DFT results

1. H interstitial in amorphous In-Ga-Zn-O (In:Ga:Zn = 1:4:1), mean over 8 sites with 1 Ga + 1 Zn around the site, Fermi level at the conduction band minimum, against ½H2: HSE06 (remark: a learned potential made the glass; not checked against measurements) q = -1 formation energy (hydride-only data for q = -1) 0.79 eV